Within r2SCAN+rVV10, H2 adsorbed on a full inhibitor layer of methanesulfonic acid (bound by MeSO3H → CH3SO3* + ½ H2; 6.1 per nm²) on pristine W(110) (surface cell area 1.48 nm²) (remark: this method missed its lab check on layers' densities and losses) is found to have a molecular adsorption energy, E(surface + molecule) − E(surface) − E(molecule) of -0.08 eV.
Tetrakis(dimethylamido)hafnium adsorbed on a full inhibitor layer of 1,2,4-triazole (bound by triazole + NH2* → C2H2N3* + NH3; 3.4 per nm²), less one molecule per cell, on a-Si3N4 with 4.3 NH2/nm² and 4.3 NH/nm² (surface cell area 1.16 nm²) was studied in r2SCAN+rVV10 (remark: not checked against measurements; one patch of a glass that a learned potential made; the slab has a lower form), where its molecular adsorption energy, E(surface + molecule) − E(surface) − E(molecule) equals -1.36 eV.
Within ωB97M-V//r2SCAN+rVV10, Mo(CO)6 adsorbed on a full inhibitor layer of (dimethylamino)dimethyl(octyl)silane (bound by SiMe2(nOct)(NMe2) + H* → SiC10H23* + C2H7N; 2.7 per nm²) on amorphous Al2O3 surface bearing 7.2 OH groups per nm² (surface cell area 1.11 nm²) (remark: not checked against measurements; one patch of a glass that a learned potential made; the slab has a lower form) is found to have a molecular adsorption energy, E(surface + molecule) − E(surface) − E(molecule) of -0.77 eV.
Within optB88-vdW//r2SCAN+rVV10, pentakis(dimethylamido)tantalum adsorbed on a full inhibitor layer of bis(dimethylamino)dimethylsilane (bound by SiMe2(NMe2)2 → SiC6H17N2* + ½ H2; 1.9 per nm²) on pristine Ru(0001) (surface cell area 1.57 nm²) (remark: not checked against measurements) is found to have a molecular adsorption energy, E(surface + molecule) − E(surface) − E(molecule) of -0.92 eV.
Within HSE06-D3(BJ)//r2SCAN+rVV10, MoOF4 adsorbed on Cu2O(100) with 5.6 bridging OH per 100 Å² (model for the native oxide on copper) (surface cell area 1.43 nm²) (remark: not checked against measurements; an electron probably moves on adsorption) is found to have a molecular adsorption energy, E(surface + molecule) − E(surface) − E(molecule) of -1.51 eV.
Mo(CO)6 adsorbed on a full inhibitor layer of acetic acid (bound by AcOH + OH* → C2H3O2* + H2O; 3.4 per nm²), less one molecule per cell, on amorphous SiO2 with 4.1 OH per nm² (1.45 nm² cell) was studied in HSE06-D3(BJ)//r2SCAN+rVV10 (remark: not checked against measurements; one patch of a glass that a learned potential made; the slab has a lower form), where its molecular adsorption energy, E(surface + molecule) − E(surface) − E(molecule) equals -0.65 eV.
Within optB88-vdW//r2SCAN+rVV10, diethyl disulfide adsorbed on amorphous HfO2 surface bearing 6.7 OH groups per nm² (surface cell area 1.19 nm²) (remark: not checked against measurements; one patch of a glass that a learned potential made) is found to have a molecular adsorption energy, E(surface + molecule) − E(surface) − E(molecule) of -1.35 eV.
MoO2Cl2 adsorbed on a full inhibitor layer of benzaldehyde (bound by benzaldehyde → C7H5O* + ½ H2; 2.0 per nm²), less one molecule per cell, on pristine Mo(110) (surface cell area 1.54 nm²) was studied in optB88-vdW//r2SCAN+rVV10 (remark: not checked against measurements), where its molecular adsorption energy, E(surface + molecule) − E(surface) − E(molecule) equals -4.43 eV.
Dicarbonyl(cyclopentadienyl)cobalt adsorbed on bare TiN(100) surface (surface cell area 1.16 nm²) was studied in optB88-vdW//r2SCAN+rVV10 (remark: not checked against measurements; the adsorbed molecule has a nearly broken bond), where its molecular adsorption energy, E(surface + molecule) − E(surface) − E(molecule) equals -2.08 eV.